Simulation summary

Cu2VTe2S2 [#35] | optB88-vdW (remark: doubtful: it includes the strain energy of another functional's geometry) | formation energy referenced to the P-42m phases of Cu2VS4 and Cu2VTe4 -25.21 meV atom⁻¹